formula, functional, remark, result
(HfO2)0.88(TiO2)0.12 glass, r2SCAN+rVV10, a learned potential made the glass; this method failed its lab check; its conductivities tend to be low, "thermal conductivity (Allen-Feldman, 100 K) 0.413 W/mK; thermal conductivity (Allen-Feldman, 150 K) 0.576 W/mK; thermal conductivity (Allen-Feldman, 200 K) 0.704 W/mK; thermal conductivity (Allen-Feldman, 250 K) 0.798 W/mK; thermal conductivity (Allen-Feldman, 400 K) 0.952 W/mK; thermal conductivity (Allen-Feldman, 500 K) 1.00 W/mK"
"Si22C57H21 glass (at.%, 2.175 g/cm3)", r2SCAN+rVV10, a learned potential made the glass; this method failed its lab check; its conductivities tend to be low, "thermal conductivity (Allen-Feldman, 100 K) 0.362 W/mK; thermal conductivity (Allen-Feldman, 150 K) 0.551 W/mK; thermal conductivity (Allen-Feldman, 200 K) 0.687 W/mK; thermal conductivity (Allen-Feldman, 250 K) 0.784 W/mK; thermal conductivity (Allen-Feldman, 400 K) 0.943 W/mK; thermal conductivity (Allen-Feldman, 500 K) 0.995 W/mK"
(Al2O3)0.47(Y2O3)0.27(SiO2)0.261 glass, r2SCAN+rVV10, a learned potential made the glass; this method failed its lab check; its conductivities tend to be low, "thermal conductivity (Allen-Feldman, 600 K) 1.17 W/mK"
Sb36Te34Se30 glass, r2SCAN+rVV10, a learned potential made the glass; this method failed its lab check; its conductivities tend to be low, "thermal conductivity (Allen-Feldman, 600 K) 0.169 W/mK"